Computed values

| Formula | Space group | Case | Method | Remark | Result |
|---|---|---|---|---|---|
| Fe_3 cluster on monolayer WS2 | - | not reacted with the substrate | r2SCAN+rVV10 | this method missed its lab check; rests on an intact structure that is metastable against reacting with the surface; the flat form isn't level | flat-lying to heaped or upright conversion energy 0.06 eV |
| the reaction MoO2(acac)2* → MoO2(CH3C(O)CC(CH3)O)(acac)* + H* on Mo(110) precovered with 9.1 CO per nm² | - | 1.75 nm² cell, acac: acetylacetonate | harmonic transition-state theory on optB88-vdW//rev-vdW-DF2 | the same calculation in rev-vdW-DF2 missed its lab check on clean surfaces' barriers; may be too fast, as any rise to the separated fragments isn't counted | log10 of the forward rate constant in s⁻¹ at 200 °C 3.6; log10 of the forward rate constant in s⁻¹ at 300 °C 5.2; log10 of the forward rate constant in s⁻¹ at 400 °C 6.3; common logarithm of the reaction probability per surface collision from the gas phase at 300 °C, layer blocking not included 0.0 |
| layered Ruddlesden-Popper perovskite Sr4Zr3O10 | - | P21/c film, (001) orientation, biaxial strain of 0%, a ≤ b along the ideal Ruddlesden-Popper axes | PBEsol on r2SCAN+rVV10 geometries | not checked against measurements; the Ruddlesden-Popper cell can't hold tilts that may lower it | mean O Born charge Z* parallel to a -2.74 e; mean O BEC along b -2.74 e; ⟨Z*cc⟩ of O -2.69 e |
| orthorhombic HfO2 | Pca21 | C–Y defect pair (C_O–Y_Hf), charge 0, spin 1/2, on the O site with 4 Hf at a mean 2.18 Å, about C1 symmetry, nucleus: Hf with 6 O at 2.06 to 2.24 Å and 1 C at 2.38 Å, 2.38 Å from the atom with the most spin | DD-PBE0 on HSE06 geometries | the electron may be partly the host's own; the isotropic part lacks core polarization | ¹⁷⁷Hf isotropic hyperfine parameter a_iso 71.6 MHz; dipolar ¹⁷⁷Hf hyperfine coupling constant T (A∥ = a_iso + 2T) 7.08 MHz |
| GaN(0001)–Al2O3 interface structure | - | N atom (bonded to 4 Ga at 1.87 to 1.97 Å; 3.1 Å from the defect's centre; 1.7 Å into the GaN from the interface at the Ga face (0001) of GaN) at an N vacancy with added F (charge +2; 1.3 Å into the GaN from the interface at the Ga face (0001) of GaN) in a stack | HSE06 ΔSCF | atoms' shifts narrowly missed their lab check; one small model of the interface; the glass has partly ordered | shift in the nitrogen 1s core-electron binding energy from its mean inside the pristine GaN 0.92 eV |
| a-Ga-Zn-O (cation ratio Ga:Zn = 2:1) | - | Zn atom (bonded to 5 O; to 4 O without the defect; 3.29 Å from the defect) at an O vacancy holding two H (charge 0; as two H on metals; the missing O was bonded to 2 Ga and 2 Zn; nearest metals Ga at 2.2 Å, Ga at 2.4 Å, Zn at 2.5 Å, Zn at 2.6 Å and Ga at 3.6 Å) | LAK on r2SCAN geometries | such values missed their lab check; a learned potential made the glass | ⁶⁷Zn quadrupole coupling C_Q (eQV_zz/h) -19.3 MHz |
| pristine GaAs (110) facet | - | Si atom (bonded to H and 3 N) of intact adsorbed SiH(NMe2)3, at a coverage of 0.74/nm² | r2SCAN ΔSCF on r2SCAN+rVV10 geometries | not checked against measurements | Si 2p3/2 BE shift relative to Si bonded to H and 3 N in gaseous SiH(NMe2)3 0.59 eV; initial-state part of the Si 2p3/2 shift (relative to Si bonded to H and 3 N in gaseous SiH(NMe2)3) 1.88 eV; final-state (screening) part of the Si 2p3/2 shift (relative to Si bonded to H and 3 N in gaseous SiH(NMe2)3) -1.29 eV |
| gaseous WCl4(OiPr)2 | - | name: tetrachlorodiisopropoxotungsten | binary-encounter-Bethe (BEB) theory on Hartree-Fock orbitals with an ωB97M-V threshold | not checked against measurements | electron collisional ionisation rate coefficient in a Maxwellian plasma with kT_e = 2 eV 4.1e-16 m³/s; electron collisional ionisation rate coefficient in a Maxwellian plasma with kT_e = 3 eV 4.3e-15 m³/s; electron collisional ionisation rate coefficient in a Maxwellian plasma with kT_e = 5 eV 3.5e-14 m³/s; electron collisional ionisation rate coefficient in a Maxwellian plasma with kT_e = 10 eV 2.1e-13 m³/s |
| interstitial H near the interface of SiO2 on relaxed Si0.75Ge0.25(001) | - | 5.8 Å into the amorphous SiO2 from interface 2, bonded to 1 O at charge +1, bonded to 1 Si at charge -1 | HSE06 | one site in one model; one charge is only metastable; its depth differs with its charge; this method missed its lab check | energy of the +1/0 transition level relative to the valence-band edge of Si0.75Ge0.25 1.18 eV; EC − Et (+1/0, Si0.75Ge0.25) -0.17 eV; (+1/0) charge transition level above the VBM of amorphous SiO2 5.28 eV; (+1/0) charge transition level below the CBM of amorphous SiO2 2.19 eV; energy of the 0/-1 transition level relative to the valence-band edge of Si0.75Ge0.25 -0.15 eV; EC − Et (0/-1, Si0.75Ge0.25) 1.16 eV |
| adsorbate-free Cu (111) facet | - | C atom (bonded to 3 H and N; one of 6 alike) of intact adsorbed Sb(NMe2)3, at a coverage of 1.14/nm² | RPBE ΔSCF on r2SCAN+rVV10 geometries | not checked against measurements | core-level C 1s binding-energy shift (relative to C bonded to 3 H and N in gaseous Sb(NMe2)3, after adding the adsorbate-free surface's work function) -1.26 eV |
| hexagonal MoC | P-6m2 | Cd diffusion by exchange with a vacancy, substitutional on the C site, paired with V_C | r2SCAN | this method missed its lab check; an upper bound | activation energy of diffusion at a fixed vacancy concentration 1.96 eV |
| 2H-WSe2 | P63/mmc | vacant W site, overall spin moment 2 μB when the defect charge is 0, 3 μB when it is -1, metastable arrangement when it is 0 | HISS | the spin is unsure | generalised configuration coordinate offset ΔQ between the 0 and -1 charge states 4.20 amu^½ Å; largest single-atom relaxation between charge states 0 and -1 0.16 Å |
| Ruddlesden-Popper Ca5Ti4O13 | - | stress-free, space group Cmc21, the ideal Ruddlesden-Popper cell's axes a ≤ b | r2SCAN+rVV10 | not checked against measurements; the cell is polar, so this may be a frozen ferroelectric's response | ionic polarisation using formal charges 6.2 μC/cm² |
| single Mo atom adsorbed at a close-packed step of Al(100) | - | - | RPBE | the same calculation in r2SCAN+rVV10 missed its lab check on barriers; a lower site may have been missed; the adatom is metastable, as it's lower once it enters or rearranges the surface; it may sink or react before it hops; functionals disagree on its spin | diffusion barrier for hopping along the lower step edge 0.339 eV; hopping barrier for interlayer transport down the step, measured from the upper-edge site 1.716 eV; Eex for descent of the step (from the upper edge) 0.022 eV |
| parallel bilayer of GaSe-type AlS midway between AbbA BccB and AbbA CaaC stacking | - | stacking order: bottom → top, anions: uppercase | LDA | not checked against measurements | ΔE vs. AbbA BccB stacking 11.10 meV per unit cell; vertical distance between the nearest atomic planes of adjacent layers 3.200 Å |
| H3O⁺-mediated Si–N hydrolysis in the SiN_x cluster model Si(OH)3-NHSiH3 in aqueous acid | - | microsolvated by 6 extra waters, 1 mol/L etchant, associative route | r2SCAN-D4/SMD//B3LYP-D4 | this method missed its lab check; the change with temperature is unreliable; ωB97M-V's Si-N barriers are far below those from measured etch rates | base-10 logarithm of the per-bond Eyring rate in s⁻¹ at 80 °C and an etchant concentration of 1 mol L⁻¹ 6.0; base-10 logarithm of the per-bond Eyring rate in s⁻¹ at 160 °C and an etchant concentration of 1 mol L⁻¹ 5.3 |